LiHfIrGe [F-43m] by PET-MAD-S 1.6+D3(BJ) (machine-learned potential) -> lowest zone-center optical phonon frequency (negative if imaginary) 152.3 cm-1, orientation-averaged phonon thermal conductivity at room temperature 5.164 W/(m·K), κl,avg (300 K, no isotope scattering) 5.258 W/(m·K)
InAl3Sb4 [P3m1], +3% biaxial strain in the (11-20) plane, other dimensions held by PBE0 -> lowest zone-center optical phonon frequency (negative if imaginary) 38.10 cm-1
PF3 [Ama2], at 0.5 GPa by HSE06+D3(BJ) -> lowest zone-center optical phonon frequency (negative if imaginary) 40.39 cm-1
ScMoN3 [Ama2, No. 40], +4.5% biaxial strain in the (100) plane by DFT-PBEsol -> lowest zone-center optical phonon frequency (negative if imaginary) -104.4 cm-1
Ag2ZnSiS3Se [Cm, No. 8] by DFT-PBEsol -> lowest zone-center optical phonon frequency (negative if imaginary) 45.74 cm-1
NaCaAt3 [P63/mmc, No. 194], at 3 GPa by r2SCAN+D4 -> lowest zone-center optical phonon frequency (negative if imaginary) -69.61 cm-1, average high-frequency dielectric constant 4.246, long-wavelength index of refraction (isotropic average) 2.061, signed birefringence (nε − nω) -0.065
wurtzite magnesium telluride by DFT-HSE06 -> lowest zone-center optical phonon frequency (negative if imaginary) 41.30 cm-1
germanium ditelluride (GeTe2) [P21/c, No. 14], at 3 GPa by r2SCAN+D3(BJ) -> lowest zone-center optical phonon frequency (negative if imaginary) 32.73 cm-1
Mg4Ag3In [P4/mmm] by DFT-PBEsol -> lowest zone-center optical phonon frequency (negative if imaginary) 48.89 cm-1, ab-plane electron-phonon resistivity at room temperature 7.255 μΩ-cm, 300 K lattice-scattering resistivity along c 7.768 μΩ-cm, electron-phonon interaction constant lambda 0.328, electronic mean free path ℓ at room temperature 16.34 nm
YRhF6 [R-3] by DFT-PBEsol (remark: doubtful) -> lowest zone-center optical phonon frequency (negative if imaginary) 87.48 cm-1
RbZn4P2Bi [R-3m, No. 166] by DFT-PBEsol -> lowest zone-center optical phonon frequency (negative if imaginary) 25.06 cm-1
H2GaCl5 [P1, No. 1] by PET-OMAD-S+D3(BJ) (machine-learned potential) -> lowest zone-center optical phonon frequency (negative if imaginary) 49.31 cm-1
TaPtCu4 [F-43m, No. 216] by SevenNet-l3i5 (machine-learned potential) -> lowest zone-center optical phonon frequency (negative if imaginary) 39.89 cm-1
Ag3Co [I4/mmm, No. 139] by DFT (LDA) (remark: not the ground state; doubtful: differences from other cells or methods may come from unequal k-meshes, smearings or other settings) -> lowest zone-center optical phonon frequency (negative if imaginary) 138.7 cm-1
In4GaAs3Sb2 [R3m], +1.5% biaxial strain in the (11-20) plane by SOGGA -> lowest zone-center optical phonon frequency (negative if imaginary) 26.50 cm-1
BaSn2O3 [C2/c, No. 15] by PET-OMat-S (machine-learned potential) -> lowest zone-center optical phonon frequency (negative if imaginary) 27.02 cm-1